DFT results

Compound	Space group	experiment	Theory	Result
Ge1 Sb3 Sc1 Te7	P3m1	-	rev-vdW-DF2	calculated density 6.120 g/cc; average nearest-neighbour interatomic distance 2.978 Å; a-axis length 4.254 Å; lattice parameter c 23.82 Å; avg. NN distance at the Sc site (6 neighbors) 2.957 Å
Cl1 Cr2 P1	P$\bar{4}$m2	-	PBE	calculated density 3.283 g/cc; average nearest-neighbour interatomic distance 2.415 Å; a-axis length 3.533 Å; lattice parameter c 6.908 Å; avg. NN distance at the Cr site (4 neighbors) 2.473 Å
molybdenum carbide MoC	F$\bar{4}$3m	MoC (phase not stated): density 9.15 g/cm³ (calculated from X-ray cell)	LDA	calculated density 7.242 g/cc; average nearest-neighbour interatomic distance 2.003 Å; a-axis length 4.626 Å; avg. NN distance at the Mo site (4 neighbors) 2.003 Å
cesium lithium molybdenum oxide CsLiMoO$_4$	Cm	-	PBEsol	calculated density 3.175 g/cc; average nearest-neighbour interatomic distance 1.938 Å; a-axis length 14.12 Å; b 6.143 Å; lattice parameter c 7.278 Å; interaxial angle β in the conventional cell 96.61 deg